Simulation summary

## Nb4 O12 V1 (space group P1, triclinic), neutral vacancy on the O sublattice (site 12 of 12), 34-atom cell, from the pure elements
HSE06 results
remark: doubtful: it includes the strain energy of another functional's geometry
E_form: 4.68 eV

## CdI2-type CoBr2, freestanding sheet, 4 layers
rVV10 results
ionization potential (IP): 6.17 eV

## Ba2LaTaO6 (space group R-3), N substituting for O, 1 in 18
HSE06 results
calculated largest gap near EF: 2.004 eV
calculated occupied-unoccupied gap: 2.004 eV
M_tot per cell: 1 μ_B
largest on-site spin moment: 0.698 μ_B

## Na1 Rh1 Se2 (space group R-3m, rhombohedral), Cr dopant on a Rh site, 1 in 7
LDA results
M_tot per cell: 3 μ_B
largest on-site spin moment: 2.904 μ_B

## Be1 Cl6 Ge1 K1 Na1 (space group R3, rhombohedral)
PBEsol results
remark: doubtful
average volume per atom: 27.1 Å3/atom

## CdHg5S6 (space group P1), neutral Hg-on-S antisite (next to 2 Hg), 24-atom cell, from the pure elements
HSE06+D3(BJ) results
remark: doubtful: it includes the strain energy of another functional's geometry
E_form: 2.14 eV

## HfZr7S4 (space group Cm)
PBEsol results
E_form: -1.15 eV per atom

## C1 Hf4 N5 Zr2 (space group C2/m, monoclinic), O dopant on a N site (site 2 of 3), 1 in 15
HSE06 results
N(E) within ~0.4 eV of EF: 0.236 states/eV per atom

## WMo4Se10 (space group Cm), sheet, 2 layers
HSEsol results
calculated VBM–CBM gap: 1.69 eV
observed: bulk Mo0.8W0.2Se2 (alloy, P63/mmc): smallest direct gap = 1.55 eV (single crystal, 300 K, A exciton transition energy, exciton binding not added, piezoreflectance)

## V3C (space group Pnma), (010) surface, 9.8 Å film
r²SCAN results
vacuum work function: 4.03 eV

## C5 Ta2 W1 Zr2 (space group C2/m, monoclinic), neutral vacancy on the Zr sublattice, 30-atom cell, from the pure elements
r²SCAN results
E_form: 5.47 eV

## cubic Li2S(110) surface, 22.1 Å film
SCAN results
ionization potential (IP): 5.71 eV

## Zr2BiO2 (space group I4/mmm), (101) surface, 3.5 Å film
r²SCAN results
average nearest-neighbor distance ⟨dNN⟩: 2.274 Å
film thickness t from the outermost nuclear positions: 2.428 Å
shortest interatomic contact: 2.094 Å

## Y8P4Se3 (space group C2/m), neutral P vacancy (site 2 of 3), 30-atom cell
PBEsol results
N(E) within ~0.4 eV of EF: 0.426 states/eV per atom

## K2NiF4-type Rb2NiF4, neutral vacancy on the Ni sublattice, 28-atom cell
r²SCAN results
M_tot per cell: 0.000 μ_B
largest on-site spin moment: 1.670 μ_B

## Ca1 P1 Pt3 (space group Pm, monoclinic)
r²SCAN results
unit-cell parameter a: 4.012 Å
b-axis lattice constant: 4.012 Å
length of lattice vector c: 5.426 Å

## ordered Mg0.25Zn0.5Cd0.25O (space group Pmmm, orthorhombic)
PBEsol results
remark: doubtful: the cell and its end members may not have kept one structure
ΔH_mix relative to MgCd3O4 (Pmmm) and MgZn3O4 (Pmmm): 34.34 meV atom⁻¹

## Mg6 Sr2 Zn3 (space group P-62m, hexagonal)
HSE12s results
calculated VBM–CBM gap: 0.00 eV

## ordered Hf0.25Ti0.75As0.5P0.5 (space group P3m1, trigonal), Se dopant on a P site (next to 6 Ti), 1 in 8
vdW-DF-cx results
N(E) within ~0.4 eV of EF: 0.386 states/eV per atom

## Hf1 O4 V1, (001)-oriented film, about 10 Å thick ({110} on the underlying tetragonal axes), with S for the outermost O
r²SCAN results
remark: doubtful
vacuum work function: 6.88 eV

## Co2 Sc3 Zn3 (space group P-62m, hexagonal), neutral Zn self-interstitial, 24-atom cell
r2SCAN+rVV10 results
N(E) within ~0.4 eV of EF: 0.714 states/eV per atom

## Ge1 S1 Se1 (space group Pmm2, orthorhombic), freestanding sheet, 3 layers
rVV10 results
energy of cleavage: 0.37 J m-2

## Mg13 Mn1 (space group C2/m, monoclinic)
rMS-RPBEl results
remark: not the ground state
N(E) within ~0.4 eV of EF: 0.448 states/eV per atom
near-EF spin polarization: -17.52 %
largest on-site spin moment: 3.705 μ_B

## Ga4N3P (space group I-42m), C substituting for N (site 2 of 2), 8.33% C
HSE06 results
remark: doubtful: the cells may be in different spin or electronic states, so their differences needn't come from the stated change
calculated largest gap near EF: 0.284 eV